Calculated properties

crystal & case & method & remark & result \\
\hline
substitutional carbon (C_Hf) near the interface in an amorphous HfO$_2$-on-SiO$_2$ stack, both layers amorphous & 0.1 Å into the amorphous SiO2 from interface 2, at a site bonded to 7 O & HSE06 & one site in one model; includes a wider rearrangement of the stack; not converged with the cell's size; this method missed its lab check; includes rebonding & mass-weighted structural difference between the equilibrium geometries in charge states 0 and -2 25.0 amu^½ Å \\
Si & $\mathrm{N_{Si}}$-$\mathrm{B_{Si}}$ pair, net spin 0 μB at charge 0 and 1 μB at charge -1 & r²SCAN & such barriers missed their lab check, and real ones can be far lower & classical e⁻ capture barrier (CCD curve crossing, q$_{initial}$ = 0) 0.03 eV; ΔE$_b$ for e⁻ capture (Marcus), initial charge state 0 0.01 eV; Marcus barrier for hole capture in charge state -1 1.57 eV \\